At the rev-vdW-DF2 level, AlB3P4 (Pmm2) (remark: doubtful) shows a hole mass (harmonic mean over directions) of 0.469 m_e. According to DFT-LDA, PZT 50/50 (R3m) (biaxially strained by -0.8% in the (0001) plane) has a hole mass (harmonic mean over directions) of 0.579 m_e, an energy relative to the unstrained cell of 1.627 meV/atom and a mean in-plane stress, positive in tension of -2.525 GPa. According to revPBE+D3, GaSBr (Pmmn) (remark: doubtful) has a hole mass (harmonic mean over directions) of 0.701 m_e. At the LDA (VWN) level, YInAlN3 (P2_1) (remark: doubtful) shows a hole mass (harmonic mean over directions) of 1.901 m_e. At the DFT-LDA level, Sr2ZrHfO6 (Amm2) (remark: doubtful) shows a hole mass (harmonic mean over directions) of 1.317 m_e. According to GGA-PBE, lead scandium niobate (Amm2) has a hole mass (harmonic mean over directions) of 0.541 m_e. According to r²SCAN, Ga3AlAs4 (Amm2) (external pressure of 8 GPa) has a hole mass (harmonic mean over directions) of 0.190 m_e. According to DFT-LDA, manganese selenide (R-3m) (biaxially strained by +2% in the (11-20) plane) (remark: doubtful: the gap is so narrow that the bands may be inverted) has a hole mass (harmonic mean over directions) of 0.191 m_e. At the rev-vdW-DF2 level, WMoTe4 (P-6m2) (remark: doubtful: two programs disagree under rev-vdW-DF2) shows a hole mass (harmonic mean over directions) of 1.290 m_e. According to LAK, Na2MgSe2 (Ibam) (remark: doubtful) has a hole mass (harmonic mean over directions) of 0.724 m_e. According to GGA-PBE, quartz (silica) (P3_221) (+3.6% (0001) biaxial strain, out-of-plane dimension fixed) (remark: doubtful) has a hole mass (harmonic mean over directions) of 2.822 m_e. At the r²SCAN level, BAlN2 (P-6m2) shows a hole mass (harmonic mean over directions) of 1.000 m_e. At the GGA-PBEsol level, Sn2Sb2O7 (P2_1/c) shows a hole mass (harmonic mean over directions) of 2.489 m_e. According to DFT-LDA, Ga5P2As3 (I-4m2) has a hole mass (harmonic mean over directions) of 0.135 m_e. At the AM05 level, a sheet of indium monosulfide (uniaxial Δa/a0 = -2.4%, with a the shortest lattice vector) (remark: doubtful) shows a hole mass (harmonic mean over directions) of 2.789 m_e. At the LDA (VWN) level, GaAl2P3 (I-4m2) (biaxially strained by +2% in the (100) plane) shows a hole mass (harmonic mean over directions) of 0.287 m_e.